Simulation summary

formula  system  functional  remark  result
Li + Hf system (two neutral atoms in free space)  lowest electronic state found, classical scattering by the repulsive part of the potential, by centre-of-mass energy  scalar-relativistic ωB97M-V  not checked against measurements  momentum-transfer cross section (at 100 eV) 2.13 Å²; momentum-transfer cross section (at 300 eV) 1.13 Å²; momentum-transfer cross section (at 1000 eV) 0.507 Å²; momentum-transfer cross section (at 3000 eV) 0.215 Å²
amorphous In-Ga-Zn-O (In:Ga:Zn = 2:1:1)  Zn atom (bonded to 4 O and 1 H; to 4 O without the defect; 1.85 Å from the defect) at an O vacancy holding two H (charge +2; as one H on metal and a hydroxyl; the missing O was bonded to 1 In, 1 Ga and 1 Zn; nearest metals Ga at 1.8 Å, Zn at 2.1 Å, In at 2.1 Å, Ga at 3.0 Å and Zn at 3.6 Å)  r2SCAN meta-GGA  such values missed their lab check; a learned potential made the glass; includes a lasting rearrangement of the glass  quadrupole coupling C_Q of ⁶⁷Zn 36.8 MHz; field-gradient asymmetry η 0.38